Q: What does Boltzmann equation in r2SCAN give for Sc12Co6Al intermetallic (#204) (temperature: 300) (remark: without scattering by electrons or spins; metallic, and in good metals electrons carry most of the heat; the lattice part leaves out scattering by electrons, so may be too high)?
A: The BTE-calculated mean phonon thermal conductivity κph at 300 K using the r²SCAN functional is 2.58 W/m-K, the lowest principal lattice thermal conductivity at 300 K from the phonon Boltzmann equation with r2SCAN force constants is 2.58 W/m-K and the κL,max/κL,min at 300 K (r2SCAN, BTE) is 1.00.

Task: estimate the r2SCAN result for scandium molybdenum silicide (ScMoSi) (#189).
Answer: formation energy -0.51 eV atom⁻¹

Q: What does r2SCAN give for ordered ZnTe0.5Se0.5 (#115)?
A: The net magnetization is 0.00 μB per atom.

Task: estimate the r2SCAN+U result for SnVO2 (C2/m).
Answer: formation energy -1.83 eV atom⁻¹